Calculated properties

With scalar-relativistic PBE0, we obtain for the Cu–Y pair (neutral atoms, isolated) (head-on impact, CM-frame energies, lowest electronic state obtained) (remark: not checked against measurements) a distance of closest approach at 1000 eV of 0.602 angstrom and a distance of closest approach at 3000 eV of 0.4199 angstrom. Calculations on the F–Ne pair (neutral atoms, isolated) (head-on impact, CM-frame energies, lowest electronic state obtained) with scalar-relativistic CCSD(T) (remark: not checked against measurements) yield a distance of closest approach at 1000 eV of 0.2948 angstrom and a distance of closest approach at 3000 eV of 0.166 angstrom.